## Ta2MoSi2C5 (P3m1), Nb replacing Ta (site 1 of 2), 25% Nb
LDA results
DOS within ~0.4 eV of EF: 0.446 states/eV per atom

## PtPd3Ga4 (R3), In replacing Pd, 1 in 12
r²SCAN results
DOS within ~0.4 eV of EF: 0.190 states/eV per atom

## CoSn4 (P4/nbm)
r²SCAN results
mean atomic volume: 22 Å³/atom

## ZrVTe4 (P2/m), 2D sheet, 2 layers
HSE06+D3(BJ) results
highest spin magnetic moment among all atomic sites: 1.936 μB

## V3Ru2 (P4/mmm)
GGA-PBEsol results
remark: without LO-TO splitting
maximum zone-center phonon frequency (no LO-TO splitting): 322 cm^-1

## Pt2In3, (0001)-oriented slab, about 11 Å thick
r²SCAN results
DOS within ~0.2 eV of EF: 0.306 states/eV per atom

## Mg8ScPt6 (R-3)
optB88-vdW results
DOS within ~0.4 eV of EF: 0.388 states/eV per atom

## HgGeSe(11-20) slab (P3m1), 5.9 Å film
GGA-PBEsol results
ionisation energy: 4.3 eV

## CdHgSe2(010) slab (Cm), 6.5 Å film
HISS results
remark: doubtful: it includes the strain energy of another functional's geometry
γ_surf: 0.3 J/m^2

## BaGa2Al4, (110) film, about 9 Å thick (on the ordered crystal's own axes)
WC results
work function Φ: 3.9 eV

## V4PdAu3Ni16 (P-43m)
PET-OMat-S (machine-learned potential) results
mean atomic volume: 12 Å³/atom

## CsKZn2As2 (P-3m1)
BLYP+D3(BJ) results
computed maximum gap around the Fermi energy: 0.355 eV
computed energy of the lowest unoccupied state relative to the highest occupied state: 0.355 eV

## Y3AuZn2Ga3 (P-62m)
MACE-MPA-0 (machine-learned potential) results
incompressibility: 80 GPa

## Ti4CrGe3(101) slab (I4/mcm), 4.4 Å film
HSE12s results
computed energy band gap: 0.0 eV

## rubidium copper trichloride(100) slab (I4/mcm), 7.0 Å film
GGA-PBEsol results
γ_surf: 0.1 J/m^2

## NiAu5Cu6 (Cmmm), neutral vacancy on the Au sublattice (site 1 of 3), 36-atom cell, from the pure elements
HSE results
remark: doubtful: it includes the strain energy of another functional's geometry
E_f: 1.0 eV

## SiGe (Pnnm)
rMS-RPBEl results
computed direct band gap: 0.962 eV

## NbIr2Cu, (100)-oriented slab, about 8 Å thick ({110} on the underlying tetragonal axes), with Zn for the outermost Cu
HSEsol+SOC results
work function Φ: 4.7 eV

## Mg6Pd2Zn (P-3m1), Sn replacing Mg (next to 3 Mg, 3 Pd and 1 Zn), 1 in 24
HSE results
DOS within ~0.4 eV of EF: 0.258 states/eV per atom

## NiAgCu5 (R3m), (11-20) surface, 3.9 Å film
GGA-PBEsol results
work function Φ: 4.5 eV

## CaNiO3 (R-3c), Y replacing Ca, 1 in 8
r²SCAN results
ΔE_sub: -4.0 eV

## LaZn2GaGe (Cmme), Sb replacing Ge, 1 in 6
HSEsol results
DOS within ~0.4 eV of EF: 0.231 states/eV per atom

## GaAlAs2 (P-3m1), (11-20) surface, 7.5 Å film
GGA-PBEsol results
DOS within ~0.2 eV of EF: 0.325 states/eV per atom

## Au2Ag3 (C2/m), neutral Ag vacancy (site 2 of 2), 30-atom cell, Ag-rich
r²SCAN results
E_f: 0.8 eV